{"formula": "C6H4F8N2O6", "sg": "P-1", "case": "-0.8% isotropic strain within the (100) plane", "xc": "HSE06+D3", "calculated band gap [eV]": 6.33}
{"formula": "D019 Ti3Sn", "case": "uniaxial [0001] strain of +0.75%", "xc": "r²SCAN", "mean transverse strain [%]": -0.173}